Calculated properties

Task: estimate the ωB97M-V/SMD//B3LYP-D4 result for the intermediate of HF-mediated Mo-N bond scission in MoO2(OH)-NHMoO2OH (cluster model of the surface oxide on Mo nitride) in water (3 further explicit waters, etchant at 1 mol/L, a path on which the metal first binds the new group; at this point: with the bond whole and a new group other than water on the metal).
Answer: Mo-N WBO (bond to leaving group) 0.46, IAO net charge q(Mo) of the central atom 1.90 e, IAO partial charge of the leaving nitrogen atom -0.93 e and Mo-F Wiberg bond order (new bond) 0.61